dysprosium-doped Hf₀.₅Zr₀.₅O₂ in the polar Pca2_1 phase, Dy on 12.5% of cation sites with compensating V_O on 3.12% of O sites, unstressed, one Hf₁₄Zr₁₄Dy₄O₆₂ SQS, uniform polarization inversion, SA-type oxygen displacement across the cation planes, Pbcm structure on the path by r2SCAN+rVV10 -> mean distance moved by the anions relative to the cations 0.771 Å, Z* of an anion averaged over its travel -2.01 e
scandium-doped ZrO₂ in the polar Pca2_1 phase, Sc on 12.5% of cation sites with compensating V_O on 3.12% of O sites, stress-free, single Zr₂₈Sc₄O₆₂ special quasirandom structure, collective polarization reversal through the nonpolar tetragonal intermediate by r2SCAN+rVV10 (remark: the polar phase is strongly distorted) -> mean distance moved by the anions relative to the cations 0.434 Å, Z* of an anion averaged over its travel -1.98 e
magnesium-doped ZrO₂ in the polar Pca2_1 phase, Mg on 3.12% of cation sites with compensating V_O on 1.56% of O sites, Zr₃₁MgO₆₃ SQS (one configuration), (001) film strained biaxially by -1%, collective polarization reversal with role reversal of polar and spacer layers by r2SCAN+rVV10 -> mean distance moved by the anions relative to the cations 0.558 Å, Z* of an anion averaged over its travel -2.01 e
Si-doped polar orthorhombic (Pca2_1) ZrO₂ with Si on 6.25% of the cation sites and uncompensated vacancies on 1.56% of the O sites, stress-free, single Zr₃₀Si₂O₆₃ special quasirandom structure, collective polarization reversal through the nonpolar tetragonal intermediate by r2SCAN+rVV10 -> mean distance moved by the anions relative to the cations 0.462 Å, Z* of an anion averaged over its travel -1.96 e
Ti-alloyed polar Pca2₁ Hf₀.₅Zr₀.₅O₂ with Ti on 25% of cation sites, stress-free, one SQS (Hf₁₂Zr₁₂Ti₈O₆₄), homogeneous switching, polar layers become spacers and spacers become polar by r2SCAN+rVV10 -> mean distance moved by the anions relative to the cations 0.464 Å, Z* of an anion averaged over its travel -1.95 e
La-doped wurtzite Al₀.₆₇Sc₀.₃₃N with La on 16.7% of cation sites, cell relaxed to zero stress, single Al₂₄Sc₁₆La₈N₄₈ SQS, all units switched together via the layered hexagonal phase by r2SCAN+rVV10 -> mean distance moved by the anions relative to the cations 1.042 Å, Z* of an anion averaged over its travel -3.00 e
polar o-HfO₂ co-doped with cation-site Ta (3.12%) and anion-site N (1.56%), stress-free, single Hf₃₁TaO₆₃N special quasirandom structure, collective polarization reversal through the nonpolar tetragonal intermediate by r2SCAN+rVV10 -> mean distance moved by the anions relative to the cations 0.571 Å, Z* of an anion averaged over its travel -1.95 e
polar orthorhombic (Pca21) Hf0.5Zr0.5O2 with Gd on 6.25% of the cation sites and compensating vacancies on 1.56% of the O sites, (111) film at -2% biaxial strain, one quasi-random Hf15Zr15Gd2O63 cell, uniform polarization reversal through the tetragonal structure by r2SCAN+rVV10 -> mean distance moved by the anions relative to the cations 0.555 Å, Z* of an anion averaged over its travel -1.96 e
Sn-alloyed polar Pca2₁ HfO₂ with Sn on 3.12% of cation sites, stress-free, one SQS (Hf₃₁SnO₆₄), homogeneous switching, polar layers become spacers and spacers become polar by r2SCAN+rVV10 -> mean distance moved by the anions relative to the cations 0.568 Å, Z* of an anion averaged over its travel -1.94 e
barium-doped HfO₂ in the polar Pca2_1 phase, Ba on 3.12% of cation sites with compensating V_O on 1.56% of O sites, (001) film, +1% biaxial strain, Hf₃₁BaO₆₃ SQS cell, homogeneous polarization switching via the tetragonal phase by r2SCAN+rVV10 (remark: the tetragonal structure is no minimum here, so the path may pass by others) -> mean distance moved by the anions relative to the cations 0.510 Å, Z* of an anion averaged over its travel -1.91 e
Si-alloyed polar Pca2₁ Hf₀.₅Zr₀.₅O₂ with Si on 6.25% of cation sites, (001) film, -3% biaxial strain, Hf₁₅Zr₁₅Si₂O₆₄ SQS cell, homogeneous polarization switching via the tetragonal phase by r2SCAN+rVV10 -> mean distance moved by the anions relative to the cations 0.569 Å, Z* of an anion averaged over its travel -2.02 e
cation-codoped polar orthorhombic Hf₀.₅Zr₀.₅O₂ containing Sc (3.12% of cation sites) and Ta (3.12% of cation sites), stress-free, single Hf₁₅Zr₁₅ScTaO₆₄ special quasirandom structure, collective polarization reversal through the nonpolar tetragonal intermediate by r2SCAN+rVV10 -> mean distance moved by the anions relative to the cations 0.572 Å, Z* of an anion averaged over its travel -1.96 e
nickel-doped ZrO₂ in the polar Pca2_1 phase, Ni on 6.25% of cation sites with compensating V_O on 3.12% of O sites, stress-free, one SQS (Zr₃₀Ni₂O₆₂), homogeneous switching, polar layers become spacers and spacers become polar by r2SCAN+rVV10 -> mean distance moved by the anions relative to the cations 0.469 Å, Z* of an anion averaged over its travel -1.99 e
indium-doped ZrO₂ in the polar Pca2_1 phase, In on 6.25% of cation sites with compensating V_O on 1.56% of O sites, unstressed, one Zr₃₀In₂O₆₃ SQS, uniform polarization inversion, SA-type oxygen displacement across the cation planes, Pbcm structure on the path by r2SCAN+rVV10 -> mean distance moved by the anions relative to the cations 0.719 Å, Z* of an anion averaged over its travel -2.02 e
polar orthorhombic (Pca21) Hf0.5Zr0.5O2 with Y on 6.25% of the cation sites and compensating vacancies on 1.56% of the O sites, (111) film at -1% biaxial strain, one quasi-random Hf15Zr15Y2O63 cell, uniform polarization reversal with the polar and spacer layers swapping roles by r2SCAN+rVV10 -> mean distance moved by the anions relative to the cations 0.552 Å, Z* of an anion averaged over its travel -1.96 e
gadolinium- and silicon-doped Pca2_1 Hf₀.₅Zr₀.₅O₂ with the two dopants on 6.25% and 3.12% of the cation sites respectively and 1.56% of the O sites vacant for charge compensation, stress-free, one SQS (Zr₁₅Hf₁₄Gd₂SiO₆₃), homogeneous switching, polar layers become spacers and spacers become polar by r2SCAN+rVV10 (remark: includes an atom's hop to another site) -> mean distance moved by the anions relative to the cations 0.470 Å, Z* of an anion averaged over its travel -1.95 e